DFT results

Crystal; Symmetry; System; Functional; Remark; Result
an isolated pair of neutral Fe and Tl atoms; -; lowest electronic state found, the interaction energy over the bare nuclei's repulsion; scalar-relativistic r2SCAN; not checked against measurements; "screening function (0.8 Å apart) 0.0122; screening function (0.9 Å apart) 0.00844"
C on Se's site in free-standing monolayer GeSe (puckered); -; -; r2SCAN+rVV10; -; most stable charge with Fermi level in mid gap 0.00 e
substitutional fluorine impurity on a host site 0.7 Å below the stepped (211) face of rhodium; -; off-site relaxation of F; r2SCAN+rVV10 on rescaled rev-vdW-DF2 geometries; "the same calculation in rev-vdW-DF2 missed its lab check on pure metals; the slab may have a lower magnetic state; metastable, as the impurity lies lower away from the site"; "substitution energy (F taken from gaseous HF minus ½ H2, Rh returned to solid Rh) 1.14 eV; segregation energy (from the like site 4.5 Å deep, negative if this site is favored) -2.40 eV"
Sc-doped wurtzite AlN with Sc on 33.3% of cation sites; -; (0001) film, +2% epitaxial strain, one Al32Sc16N48 SQS supercell, single-domain state; DFT-r2SCAN; not checked against measurements; piezoelectric constant d33,f of a clamped film (along its normal) 19.09 pm/V
adsorbed Mo monomer at a type-B step (triangular microfacet) on Pt(111); -; -; DFT-PBEsol; "the same calculation in r2SCAN+rVV10 missed its lab check on metal adatoms; one such structure, met by chance"; adsorption energy from the free atom, once it has entered or rearranged the surface -7.221 eV
bare Ru(0001); -; inhibitor layer of (dimethylamino)dimethyl(3,3,3-trifluoropropyl)silane (bound by SiMe2(C2H4CF3)(NMe2) → SiC7H15NF3* + ½ H2), 1.57 nm² cell; rev-vdW-DF2//r2SCAN+rVV10; r2SCAN+rVV10 missed its lab check on layers' densities and losses; "reaction energy per added molecule (from 0 to 0.6 per nm²) -1.38 eV; reaction energy per added molecule (from 0.6 to 1.3 per nm²) -1.07 eV; reaction energy per added molecule (from 1.3 to 1.9 per nm²) -0.88 eV; reaction energy per added molecule (from 1.9 to 2.5 per nm²) 0.09 eV"
first saddle point along the Si–O bond-breaking path for Si(OSiH3)3-OSiH3 (SiO2 cluster model) + F⁻ in water; -; "3 further explicit waters, etchant at 1 mol/L, associative path; at this point: Si-F forms"; B3LYP-D4/C-PCM; -; "Si-O distance (bond to the leaving group) 1.652 Å; magnitude of the imaginary frequency 77 cm-1; Si-F distance (forming bond) 2.271 Å; angle between the forming bond and the bond to the leaving group 178 degrees"
LaCl3 (10-10) surface; -; reaction La(TMEDA)* + 3 Cl* → La vacancy + LaCl3(TMEDA)(g) (TMEDA = tetramethylethylenediamine) at a top La atom (originally bonded to 8 Cl), 1.96 nm² supercell; r2SCAN+rVV10; "not checked against measurements; a state may be metastable"; desorption energy of the etch product 3.91 eV
rutile SnO2; P42/mnm; interstitial Na, in the lowest form on its migration path; DFT-HSE06; not checked against measurements; "lowest principal value of the elastic dipole (positive if it expands the crystal) (charge +1, Fermi level at the valence band top) 4.0 eV; middle principal value of the elastic dipole (positive if it expands the crystal) (charge +1, Fermi level at the valence band top) 8.9 eV; highest principal value of the elastic dipole (positive if it expands the crystal) (charge +1, Fermi level at the valence band top) 15.4 eV"
bcc-Mo Σ11[1-10](332) STGB with Si impurities; -; substitutional at Mo site, 1.07 solute atoms/nm²; DFT-r2SCAN; -; "shortest Si-Mo distance 2.51 Å; Bader charge of the Si solute -0.64 e; expansion normal to the boundary, relative to the clean one -0.05 Å"
Ga-doped Ge (Fd-3m, 8.1×10²⁰ cm⁻³, 1.85 at.% substitutional Ga); -; periodic array of neutral dopants, at the undoped r2SCAN lattice, conduction band edge taken at L; DFT-r2SCAN; the same calculation in HSE06 missed its lab check; change from spin-orbit coupling in the optical effective mass (undoped host with as many holes in rigid bands) 13 %
gas-phase reaction AlH2(EtCp) → AlH + EtCpH; -; EtCpH: 1-ethylcyclopentadiene; CCSD(T)//PBE0-D3(BJ); "the same calculation in ωB97M-V missed its lab check on main-group barriers; a bond opens before this saddle, over an unknown barrier"; activation enthalpy at 298 K (one step) 199.7 kJ/mol
bulk crystalline ZrF4; C2/c; etch reaction ZrF4(s) + 2 CO(g) → ZrF4(CO)2(g); ωB97M-V//r2SCAN+rVV10; only r2SCAN+rVV10 has a lab check's verdict; overall reaction energy per atom removed 2.08 eV
an isolated pair of neutral Ca and Lu atoms; -; lowest electronic state found, spin-unrestricted; scalar-relativistic ωB97M-V; unlike r2SCAN's; "net number of unpaired spins (0.4 Å apart) 1; net number of unpaired spins (0.6 Å apart) 1; net number of unpaired spins (1.1 Å apart) 3; net number of unpaired spins (2.8 Å apart) 3"
gaseous SiH2F⁻; -; singlet, anion of: fluorosilyl radical; ωB97X-D3(BJ); -; "Si-H distance (center to ligand) 1.551 Å; Si-F distance 1.704 Å; F-Si-H angle 98 degrees; H-Si-H angle 93 degrees"
the reaction SiHCH3* → CH3* + SiH* on Ni(111); -; -; RPBE//rev-vdW-DF2; -; activation barrier from the adsorbed reactant 1.22 eV